Simulation summary

PBEsol predicts that trigonal TaVN2 (space group P3m1) has a ΔE_f of -1.11 eV/atom.
PET-OMat-S (machine-learned potential) predicts that rhombohedral In2Ga2PAs3 (space group R3m) has a ΔE_f of -0.26 eV/atom.
PBE predicts that Pb3Hg3Zn2Se8 (space group Cmm2) has a ΔE_f of -0.36 eV/atom.
r²SCAN+rVV10 predicts that MgLaLuS4 (space group I4mm) (remark: doubtful: it includes the strain energy of another functional's geometry) has a ΔE_f of -1.97 eV/atom.
LDA predicts that cubic ZnCdSc4O8 (space group F-43m) (remark: doubtful: it includes the strain energy of another functional's geometry) has a ΔE_f of -3.31 eV/atom.
SevenNet-l3i5+D3(BJ) (machine-learned potential) gives SnCdO2 (space group P4mm) a ΔE_f of -1.05 eV/atom.
PBE gives Lu4Mn7Ge6 (space group Im-3m) a ΔE_f of -0.38 eV/atom.
PBE gives monoclinic GeSiO4 (space group P21) a ΔE_f of -2.07 eV/atom.
rSCAN predicts that monoclinic Pt3PdSi4 (space group Pm) (remark: doubtful: it includes the strain energy of another functional's geometry) has a ΔE_f of -0.63 eV/atom.
r2SCAN gives TiRuO3 (space group R3c) a ΔE_f of -2.27 eV/atom.
PBE+U predicts that orthorhombic Ca2CoGaO5 (space group Ima2) has a ΔE_f of -2.51 eV/atom.
r2SCAN gives Fe3CoPtNi (space group P3m1) (remark: doubtful: it includes the strain energy of another functional's geometry) a ΔE_f of -0.08 eV/atom.